Computed values

compound; system; theory; remark; result
CH3(ads) on (Al,Rh)-terminated RhAl(110) with C preadsorbed at 8.9 nm⁻²; 1.01 nm² cell; optB88-vdW//rev-vdW-DF2; "the same calculation in rev-vdW-DF2 missed its lab check on clean surfaces; the surface itself rearranges; the layer rearranges into a lower form than its reference; the layer has a lower arrangement that the search missed; may include a further rebuilding of the surface; the layer is metastable"; adsorption energy, with more negative values meaning stronger binding -2.85 eV
Sc(N(CH3)2)3 adsorbed on Al/Sc-terminated Al3Sc(111) precovered with 15.3 Al per nm²; 2.03 nm² cell; rev-vdW-DF2; "this method missed its lab check on clean surfaces; the surface itself rearranges; an adsorbed state may be short-lived"; "adsorption energy, with more negative values meaning stronger binding -4.57 eV; change in adsorbate binding energy from the clean surface (positive = weakened, negative = strengthened) -1.81 eV"
HCl* on Al-terminated D0₂₃ (tI16) ZrAl3(110); -; rev-vdW-DF2; this method missed its lab check; adsorption energy, with more negative values meaning stronger binding -0.26 eV
adsorbed N2H4 on Rh(111) bearing 1.3 preadsorbed 1,1,1,5,5,5-hexafluoroacetylacetonate (hfac) groups per nm²; 1.57 nm² cell, hfac: hexafluoroacetylacetonate; optB88-vdW//rev-vdW-DF2; the same calculation in rev-vdW-DF2 missed its lab check on clean surfaces; adsorption energy, with more negative values meaning stronger binding -2.17 eV